We ran r2SCAN+rVV10 and r2SCAN on Mg4Te3S (Pmm2) and found that its Frohlich constant for electrons is 0.693, its stabilisation energy of the electron polaron is 28 meV, its e⁻ polaron eff. mass is 0.31 mₑ, its dimensionless Fröhlich hole–phonon coupling constant is 1.21, its h⁺ polaron binding energy is 49 meV and its m* (hole polaron) is 0.87 mₑ. We ran r2SCAN+rVV10 and r2SCAN on SrAgSbTe3 (P2_1/m, #11) and found that its Frohlich constant for electrons is 0.888, its stabilisation energy of the electron polaron is 15 meV, its e⁻ polaron eff. mass is 0.31 mₑ and its average LO phonon energy is 17 meV. We ran r2SCAN on low quartz (SiO2) and found that its Frohlich constant for electrons is 1.62, its stabilisation energy of the electron polaron is 174 meV, its e⁻ polaron eff. mass is 0.68 mₑ and its average LO phonon energy is 105 meV. We ran r2SCAN+rVV10 and r2SCAN on ordered InTe0.5Se0.5 (P-6m2, #187) and found that its Frohlich constant for electrons is 0.209, its stabilisation energy of the electron polaron is 4.6 meV, its e⁻ polaron eff. mass is 0.096 mₑ, its dimensionless Fröhlich hole–phonon coupling constant is 0.418, its h⁺ polaron binding energy is 9.4 meV and its average LO phonon energy is 22 meV.